DFT results

RPBE ΔSCF on r²SCAN+rVV10 geometries run on clean Pt(111) surface, C atom (bonded to 3 H and C) of intact adsorbed acetic acid, adsorbate coverage of 0.94 per nm² (remark: not checked against measurements; the hole is probably overscreened in this small cell; a charge-transfer final state, so the main line may lie higher) finished: core-level C 1s binding-energy shift (relative to C bonded to 3 H and C in gaseous AcOH, after adding the adsorbate-free surface's work function) = -0.36 eV